First-principles data

Q: What does r2SCAN+D3(BJ) give for Bi4TeSe5 in Cm?
A: The crystal density is 7.498 g cm⁻³, the mean distance to the closest neighbouring atom is 2.911 Å, the unit-cell edge length a is 20.03 Å, the b-axis length is 4.181 Å, the length of lattice vector c is 7.237 Å and the β angle of the conventional unit cell is 97.00 °.

Q: What does MS0 give for In2Ga3P3TeSe2 in Pmm2?
A: The cell volume per atom is 25.4 A^3/atom.

Q: What does mBEEF give for ZrTe2 in Fd-3m (on the lattice of TiTe2)?
A: The near-Fermi-level density of states (DOS, window half-width ≈ 0.4 eV) is 0.234 states/eV per atom.

Q: What does HSE03 give for Li8Al in I4/mmm?
A: The cell volume per atom is 18.7 A^3/atom.

Task: estimate the HSE06 result for Rb3NaAuICl2 in Pm (remark: without LO-TO splitting).
Answer: maximum zone-center phonon frequency (no LO-TO splitting) 141 1/cm

Task: estimate the PET-OMat-S (machine-learned potential) result for CaHgCl2 in R-3m (remark: doubtful: it relaxed to a cell whose proportions differ from the given one's by over 8%).
Answer: cell volume per atom 37.6 A^3/atom

Q: What does AM05 give for Zn2Mg2SeTe3 in R3m (under uniaxial strain of +2% in the [11-20] direction, other dimensions fixed)?
A: The energy relative to the unstrained structure is 2.927 meV atom⁻¹ and the uniaxial stress σ (positive in tension) is 1.464 GPa.

Task: estimate the optB86b-vdW result for K2PbCl6 in P-3m1.
Answer: ΔH_f -1.46 eV atom⁻¹

Task: estimate the PET-OMat-S (machine-learned potential) result for GdTaO4 in P2/c (under biaxial strain of -1% in the (001) plane).
Answer: energy relative to the unstrained structure 1.920 meV atom⁻¹ and half-trace of the in-plane stress tensor (compression negative) -2.422 GPa

Task: estimate the r2SCAN result for InAgSe2 in P2/m.
Answer: crystal density 6.363 g cm⁻³, mean distance to the closest neighbouring atom 2.633 Å, unit-cell edge length a 6.853 Å, b-axis length 4.019 Å, length of lattice vector c 7.216 Å and β angle of the conventional unit cell 91.65 °
Experimentally, InAgSe2 (chalcopyrite, I-42d) has a density of 5.81 g/cm³ (X-ray).

Task: estimate the Stillinger-Weber (force field) result for Cd5HgSe2Te4 in C2.
Answer: cell volume per atom 31.8 A^3/atom

Task: estimate the PET-MAD-S 1.6 (machine-learned potential) result for Ag2InGaF6 in C2/m (remark: without LO-TO splitting).
Answer: maximum zone-center phonon frequency (no LO-TO splitting) 534 1/cm

Task: estimate the PBEsol result for WAl in P-1 (remark: doubtful: it relaxed to a cell whose proportions differ from the given one's by over 8%).
Answer: cell volume per atom 15.1 A^3/atom

Q: What does MACE-MPA-0 (machine-learned potential) give for LaAuTe2 in C2/m (remark: doubtful: it relaxed to a cell whose proportions differ from the given one's by over 8%)?
A: The cell volume per atom is 36.6 A^3/atom.

Task: estimate the r2SCAN result for Na2Rh in Fm-3m (pressurized to 2 GPa) (remark: doubtful: the run may have ended in a false, metastable or unconverged electronic or spin state).
Answer: net magnetic moment μ 0.22 Bohr magnetons per atom

Task: estimate the PBEsol result for Cu3ZnAl2 in P4/mmm.
Answer: near-Fermi-level density of states (DOS, window half-width ≈ 0.2 eV) 0.211 states/eV per atom, directionally averaged bare plasma frequency 7.037 eV, in-plane Drude plasma frequency 7.359 eV, Drude plasma energy ħω_p along the c axis 6.343 eV, bulk resistivity × MFP, directional mean 11.08 10⁻¹⁶ Ω m² and product of resistivity and electron mean free path in the ab plane 10.10 10⁻¹⁶ Ω m²